DFT results

At the r2SCAN level, O₆Sc₅ in C2/m, monoclinic shows a rigidity modulus of 106 GPa and a tensile modulus of 262 GPa.

At the r2SCAN level, GaPSi in R3m, rhombohedral shows a rigidity modulus of 61 GPa and a tensile modulus of 149 GPa.

According to r2SCAN+rVV10, Cl₆Hg₃S₂Zr in P2₁/c, monoclinic has a rigidity modulus of 12 GPa and a tensile modulus of 31 GPa.

At the r2SCAN+rVV10 level, Ca₃Nb₆O₁₁ in P3̄m1, trigonal shows a rigidity modulus of 63 GPa and a tensile modulus of 168 GPa.

At the r2SCAN+rVV10 level, AlPSZn in R3m, rhombohedral shows a rigidity modulus of 44 GPa and a tensile modulus of 112 GPa.

At the r2SCAN+U level, MgCoO2 in P21/m shows a rigidity modulus of 104 GPa and a tensile modulus of 261 GPa.

At the r2SCAN level, L21 Co₂GaTi shows a rigidity modulus of 110 GPa and a tensile modulus of 274 GPa.

According to r2SCAN, CuO₂Ti₄ in R3̄m, rhombohedral has a rigidity modulus of 92 GPa and a tensile modulus of 236 GPa.